a (210)-oriented Zr$_3$HfC$_4$ surface (Pm$\bar{3}$m, no. 221) (terminated by Zr$_2$C$_2$ over HfZrC$_2$ and, on the other side, terminated by HfZrC$_2$ over Zr$_2$C$_2$) was studied in r²SCAN, where its mean surface energy equals 2.64 J/m² and its mean tensile surface stress averaged over directions equals 1.1 N/m.
a (011)-oriented IrEu$_2$LiO$_6$ surface (P2$_1$/c, no. 14) (terminated by O over Eu and, on the other side, terminated by 2 Li over O) was studied in r²SCAN, where its mean surface energy equals 1.01 J/m² and its mean tensile surface stress averaged over directions equals -0.1 N/m.
Within r²SCAN, a (011)-oriented SnCoMn$_2$ surface (Imm2, no. 44) (terminated by half a layer of Mn over Mn and Co and, on the other side, terminated by half a layer of Mn over Sn) is found to have a mean surface energy of 1.37 J/m² and a mean tensile surface stress averaged over directions of 2.6 N/m.
a (001)-oriented SrBaAs$_6$ surface (Cm, no. 8) (terminated by Ba over As and, on the other side, terminated by Sr over 3 As) was studied in r2SCAN+rVV10, where its mean surface energy equals 0.52 J/m² and its mean tensile surface stress averaged over directions equals 0.0 N/m.
Within r2SCAN+rVV10, a (01$\bar{1}$20)-oriented Cd$_5$Te$_4$S surface (R3m, no. 160) (terminated by Cd$_5$Te$_4$S over Cd$_5$Te$_4$S) is found to have a mean surface energy of 0.36 J/m² and a mean tensile surface stress averaged over directions of 0.3 N/m.
a (010)-oriented Magnéli phase Ti$_5$O$_9$ surface (terminated by Ti over O and, on the other side, terminated by O over TiO$_2$) was studied in r²SCAN, where its mean surface energy equals 1.21 J/m² and its mean tensile surface stress averaged over directions equals 0.2 N/m.
a (10$\bar{1}$2)-oriented SnAgHo surface (P6$_3$mc, no. 186) (terminated by Ag over Sn and 2 Ho and, on the other side, terminated by Sn over Ag and 2 Ho) was studied in r²SCAN, where its mean surface energy equals 1.16 J/m² and its mean tensile surface stress averaged over directions equals 1.0 N/m.
a (100)-oriented ZnCo$_4$Zr surface (F$\bar{4}$3m, no. 216) (terminated by 2 Co over Zr and, on the other side, terminated by Zn over 2 Co) was studied in r²SCAN, where its mean surface energy equals 2.26 J/m² and its mean tensile surface stress averaged over directions equals 2.7 N/m.
a (0001)-oriented Rh$_6$ScP$_4$ surface (P$\bar{6}$, no. 174) (terminated by ScRh$_3$P over Rh$_3$P$_3$ and, on the other side, terminated by Rh$_3$P$_3$ over ScRh$_3$P) was studied in r²SCAN, where its mean surface energy equals 1.86 J/m² and its mean tensile surface stress averaged over directions equals 1.3 N/m.
a (111)-oriented Hf$_3$SiO$_8$ surface (P$\bar{4}$3m, no. 215) (terminated by O over 3 O and Hf$_3$Si and, on the other side, terminated by 3 O over O and Hf$_3$Si) was studied in r²SCAN, where its mean surface energy equals 1.38 J/m², its filled surface states above valence top equals 0.94 eV and its mean tensile surface stress averaged over directions equals 2.8 N/m.
a (010)-oriented SnAg$_3$P$_7$ surface (P2$_1$/m, no. 11) (terminated by AgSnP over Ag and, on the other side, terminated by Ag over 2 P) was studied in r²SCAN, where its mean surface energy equals 0.80 J/m², its empty surface states below conduction bottom equals 0.43 eV and its mean tensile surface stress averaged over directions equals 0.0 N/m.
The (001) surface of Ti8PdZn3 (P4/mmm) (ending in Zn over Ti, Ti and Pd and, on the other side, ending in Ti over Ti, Zn, Ti and Ti) was studied in r²SCAN, where its mean surface energy equals 1.78 J/m² and its mean tensile surface stress averaged over directions equals 1.8 N/m.